Computed values

FeCrTeO₆ (P4₂nm)
functional: HSE06
calculated bandgap energy: 2.8 eV

Na₃Cu₂FeO₆ (C2/m), temperature: 300
functional: HSE06
remark: without scattering by spins
largest eigenvalue of the κl tensor at 300 K (HSE06 + BTE): 6.73 W m⁻¹ K⁻¹
orientation-averaged phonon thermal conductivity at 300 K excluding phonon-isotope scattering (BTE with the HSE06 hybrid functional): 4.42 W m⁻¹ K⁻¹
phonon thermal conductivity along a at 300 K from the BTE with HSE06 force constants: 3.66 W m⁻¹ K⁻¹
b-axis lattice thermal conductivity at 300 K (HSE06, phonon BTE): 6.73 W m⁻¹ K⁻¹
HSE06 κph(300 K) along the crystallographic c axis from the Peierls–Boltzmann equation: 2.80 W m⁻¹ K⁻¹

(112̄4)-oriented VCrB₄ surface (P6/mmm)
functional: r2SCAN
work function Φ: 4.9 eV

La4Zn2O (Fd-3m)
functional: r2SCAN
photon-energy span of the hyperbolic band: 0.00 eV
CIE 1976 a,b chroma: 9
L* value: 84.1
CIE a*: -3
b* (yellowness/blueness): 8
lowest plasma energy ħω_p over all polarisations: 1.11 eV

Ag₂SiO₃ (P2₁2₁2₁)
functional: G₀W₀@r2SCAN, with spin-orbit coupling where it matters, averaged at 300 K, over all directions
mean G₀W₀ electron effective mass: 0.481 m₀

(101)-oriented Y₂GaS surface (Cmcm)
functional: r2SCAN+rVV10
specific surface energy: 1.1 J/m²

(101)-oriented NiAl₂ surface (I4/mmm), spin-paired calculation
functional: r2SCAN
work function Φ: 4.5 eV

CaNi5Si2 (Immm), (121) surface, no spin
functional: r2SCAN
specific surface energy: 1.7 J/m²

SrPtSn₃ (I4mm)
functional: r2SCAN
volume per atom: 26 Å³ per atom

MgBeSi₂P₄ (I4̄)
functional: r2SCAN
highest principal lattice thermal conductivity (LTC) at 300 K from an r2SCAN phonon BTE calculation: 37.16 W m⁻¹ K⁻¹

ZnAlON (Pca2₁)
functional: r2SCANh
net magnetic moment μ: 0.0 μ_B/atom

Sc₃Mg₂Zr (P4/mmm)
functional: r2SCAN+rVV10
formation energy from the elements: 0.0 eV/atom